First-principles data

Sc5ZrIr4 (P4/mmm, #123)
functional: r2SCAN meta-GGA
remark: metallic, and in good metals electrons carry most of the heat
K/μ: 2.12
P-wave velocity VP: 4.60 km s⁻¹
transverse sound velocity: 2.48 km s⁻¹
mean acoustic wave velocity: 2.77 km s⁻¹
Debye characteristic temperature: 314 K
κL,min: 0.77 W m⁻¹ K⁻¹

Y4SbAs3 (Cmmm)
functional: r2SCAN+rVV10
remark: metallic, and in good metals electrons carry most of the heat
K/μ: 1.48
P-wave velocity VP: 5.12 km s⁻¹
transverse sound velocity: 3.05 km s⁻¹
mean acoustic wave velocity: 3.38 km s⁻¹
Debye characteristic temperature: 341 K
κL,min: 0.72 W m⁻¹ K⁻¹

Sr2P2Se6 (P21/c, #14)
functional: r2SCAN+rVV10
K/μ: 2.04
P-wave velocity VP: 3.52 km s⁻¹
transverse sound velocity: 1.92 km s⁻¹
mean acoustic wave velocity: 2.14 km s⁻¹
Debye characteristic temperature: 213 K
κL,min: 0.46 W m⁻¹ K⁻¹

Ca2PBr (R-3m, #166)
functional: r2SCAN+rVV10
K/μ: 1.55
P-wave velocity VP: 5.00 km s⁻¹
transverse sound velocity: 2.95 km s⁻¹
mean acoustic wave velocity: 3.26 km s⁻¹
Debye characteristic temperature: 325 K
κL,min: 0.68 W m⁻¹ K⁻¹